Computed values

Within TASK, near-interface N vacancy in HfO₂/GaN(0001) (1.5 Å into the GaN from interface 1, the Ga face, (0001), of GaN against HfO2, at a site bonded to 4 Ga) (remark: one site in one model; shallow levels aren't counted; the defect moves or rebonds away from this site; includes a wider rearrangement of the stack) is found to have an equilibrium trap charge state with the Fermi level at Ev of GaN of 3 e and a favored charge state under n-type-limit conditions, EF = EC of GaN of 1 e.

A lead atom occupying an indium lattice site (PbIn) in indium arsenide (charge +1, no free-carrier scattering, 1e20 defects/cm³) was studied in HSE06 (partly with r2SCAN force constants) + T-matrix and Boltzmann transport (remark: the same calculation in r2SCAN missed its lab check on dopants that give free carriers), where its average inverse relaxation time for phonon-defect scattering at 0.5 THz (mass term only) equals 0.041 ns⁻¹, its average inverse relaxation time for phonon-defect scattering at 1 THz (mass term only) equals 1.7 ns⁻¹, its average inverse relaxation time for phonon-defect scattering at 1.5 THz (mass term only) equals 31 ns⁻¹ and its average inverse relaxation time for phonon-defect scattering at 2 THz (mass term only) equals 12 ns⁻¹.

Within r2SCAN meta-GGA, an antimony atom occupying an aluminum lattice site (SbAl) in cubic IrAl (Pm3̄m) (remark: not checked against measurements; the ideal crystal is unstable in this method; may not be converged with the cell's size) is found to have a Sb impurity formation energy, referenced to bulk Sb and bulk Al of 4.97 eV.

Within DFT-LDA, tetragonal (P42/nmc) HfO2 with Y on 9.38% of the cation sites and P on 9.38% of the cation sites (stress-free, one quasi-random Hf26Y3P3O64 cell) (remark: the same calculation in r2SCAN+rVV10 missed its lab check; the tetragonal cell is distorted, and is tetragonal only on average) is found to have an energy difference from the monoclinic phase, E − E_monoclinic of -72.6 meV per formula unit.

Within r2SCAN+rVV10 on rev-vdW-DF2 geometries, an ordered monolayer of the thiol C6HF5S (R-SH → RS* + ½ H2, R = pentafluorophenyl) on pristine Mo(110) (2.86 molecules per nm², 1 per cell) (remark: not checked against measurements; a packing with broken molecules is lower, so the layer may not last) is found to have an energy change per molecule on reaction of the gas with the uncoated surface (negative if energy is released) of -2.86 eV.

A cobalt atom occupying a molybdenum lattice site (CoMo) in tetragonal molybdenum disilicide (I4/mmm) (rich limits set by the pure elements or spontaneous vacancies, ignoring other compounds) was studied in optB86b-vdW on r2SCAN geometries (remark: not checked against measurements; may not be converged with the cell's size), where its solution energy of Co under Mo-rich conditions, relative to bulk Co equals 1.81 eV and its solution energy of Co under Si-rich conditions, relative to bulk Co equals 0.43 eV.

Within r2SCAN+rVV10, a top Hf atom (originally bonded to 6 F; already out on the surface, 6.3 Å from its lattice site) carrying 3 tfac (the surface has 3 F fewer; tfac = trifluoroacetylacetonate) on F-terminated m-HfO₂(1̄11) (18.3 F nm⁻²) (in a rebuilt form of the surface, 1.31 nm² cell) (remark: a state may be metastable; crowded by its periodic images; the surface has many rebuilt forms, and lower ones may exist; the surface is metastable, as it has a lower form) is found to have a Bader charge of the Hf atom of 2.83 e, a Q_Bader(ligands, total) of -1.93 e, a Δz of the Hf atom (positive outward) of -0.06 angstrom, a minimum bond length of the Hf atom to the surface of 2.13 angstrom and a number of unbroken bonds between the Hf atom and the surface of 2.

Within DFT (PBEsol), the band of the symmetric Si-H stretch of SiH2 bonded to two O (one mode per cell) at the reacting site after the step O-SiH2(NEt2)* + H2O → O-SiH2(OH)* + HNEt2 (earlier: SiH2(NEt2)2 binds at O-H and loses NEt2 as HNEt2) on amorphous InGaZnO₄ with a surface OH density of 6.9 nm⁻² (1.2 nm² cell) (remark: not checked against measurements; one small patch, and a learned potential made the glass; the product may have lower forms; rough, from few k-points) is found to have an IR intensity per cell summed over both in-plane directions of 380 km/mol.